Computed values

rev-vdW-DF2 predicts that the band of the O-H stretch of OH bonded to Hf (the 2nd highest in wavenumber of 3 such; one mode per cell) at the reacting site after the step O-Hf(NEtMe)(OH)2* + H2O → O-Hf(OH)3* + HNEtMe (earlier: Hf(NEtMe)4 binds at O-H and loses NEtMe as HNEtMe, then H2O replaces the grafted group's NEtMe with OH, releasing HNEtMe (twice)) on hydroxylated (101) face of α-cristobalite SiO2 with 4.9 OH nm⁻² present as single silanols (supercell cross-section 1.6 nm²) (remark: the product may have lower forms) has a mean length of the stretching bonds of 0.969 Å.